Computed values

Task: estimate the DFT (PBEsol) result for rock salt BiY [Fm-3m, No. 225] (r2SCAN-optimized geometry) (remark: without dispersion, so weakly bound layers or chains may lie too far apart).
Answer: mean Fermi velocity 7.18 ×10⁵ m/s

Task: estimate the r²SCAN on HSE06 geometries result for the point defect C_Si in alpha-quartz O2Si [P3221, No. 154] (charge +1, spin 1/2, about C1 symmetry, nucleus: O with 2 Si at 1.60 to 1.62 Å, 2.58 Å from the atom with the most spin) (remark: in a test radical the isotropic part was over 25% off the all-electron value).
Answer: isotropic ¹⁷O hyperfine coupling a -5.08 MHz and axial ¹⁷O hyperfine coupling b (A∥ = a + 2b) -12.0 MHz

Q: What does DFT (r2SCAN) give for Ti_Si at the (011) twin boundary of MnP-type NiSi (one impurity atom per 0.66 nm²) (remark: not checked against measurements)?
A: The segregation energy from a substitutional site in bulk NiSi (negative if bound) (most stable site) is 0.05 eV.

Task: estimate the optB88-vdW//rev-vdW-DF2 result for the reaction CF2* → CF* + F* on Ir(211) (remark: the same calculation in rev-vdW-DF2 missed its lab check).
Answer: activation barrier from the adsorbed reactant 0.66 eV